A neutral N antisite on the Si site (NSi) in Ge<sub>3</sub>Si<sub>3</sub>N<sub>8</sub> in P-6 (28-site supercell, all Δμ = 0 relative to the elemental phases) was studied in LDA (remark: doubtful: it includes the strain energy of another functional's geometry), where its energy of formation equals 9.73 eV. A neutral Ge vacancy in GeSi2O6 in C2 (36-atom cell, from the pure elements) was studied in SevenNet-l3i5 (machine-learned potential), where its energy of formation equals 12.14 eV. A neutral Co-on-Ge antisite (next to 3 Co and 6 Ti) in Ti3Co3Ge2Si in P3 (27-atom cell, from the pure elements) was studied in PBE+D2 (remark: doubtful: it includes the strain energy of another functional's geometry), where its energy of formation equals 1.83 eV. Within PBE, a neutral Hf vacancy in Hf2CSn MAX phase in P63/mmc (32-atom cell, from the pure elements) (remark: doubtful) is found to have an energy of formation of 3.58 eV.